DFT results

According to DFT-PBE, substitutional Se on the Cl site (Se_Cl) in hexagonal CaHCl (P63/mmc, #194) (on 1 of 8 sublattice sites) (remark: doubtful: the moment doesn't fit the electron count, so bands are partly filled on this k-mesh) has a net spin moment of the cell of 0.782 μB and a largest spin moment on one atom of 0.207 μB.
At the PBE0 level, the (100) face of TiO2-II (Pbcn, #60) (d_slab = 6.8 Å) shows an electron affinity of 4.4 eV. Experiment gives TiO2 (phase not stated) an electron affinity of 4.1 eV.
At the DFT (LDA) level, the (11-20) face of rhombohedral CdZn4Te5 (R3m, #160) (d_slab = 8.7 Å) shows an electron affinity of 3.5 eV.
According to DFT-PBE, GaSc3N4 (Pmm2) has a lattice constant a of 3.623 Å, a lattice constant b of 4.514 Å and a lattice constant c of 6.364 Å.